DFT results

## an O vacancy near the interface of amorphous HfO2 on amorphous InGaZn4O7, 1.0 Å into the amorphous HfO2 from interface 1
HSE06 results
remark: one site in one model; one charge is only metastable; this method missed its lab check
transition level above valence band of amorphous InGaZn4O7 (+1/0): 2.64 eV

## interstitial hydrogen near the interface between amorphous Al$_{2}$O$_{3}$ and the underlying amorphous InGaZn$_{4}$O$_{7}$, amorphous Al$_{2}$O$_{3}$ layer, 4.5 Å away from interface 1, bonded to 1 oxygen when the charge is +1 and to 2 aluminum when it is -1
HISS results
remark: one site in one model; one charge is only metastable; the same calculation in HSE06 missed its lab check
transition level above valence band of amorphous InGaZn4O7 (+1/0): 6.08 eV
transition level above valence band of amorphous InGaZn4O7 (+1/-1): 4.27 eV